We ran r2SCAN meta-GGA on an O atom (neighbours Zn at 2.03 Å (which has 4 O), Zn at 2.05 Å (4 O), In at 2.16 Å (5 O), In at 2.26 Å (5 O); 2.39 Å from the defect) at interstitial H (charge 0; as H on metal; nearest metals Zn at 1.7 Å, Zn at 1.8 Å, In at 3.0 Å, Zn at 3.1 Å and Ga at 3.5 Å) in reduced-density amorphous InGaZnO4 (ρ = 5.24 g cm⁻³) (remark: a learned potential made the glass; the structure isn't a minimum in HSE06; this form is never the stable one in HSE06) and found that its net s spin on the atom (in its PAW sphere) is 0.005 electrons and its net p spin on the atom (in its PAW sphere) is 0.120 electrons.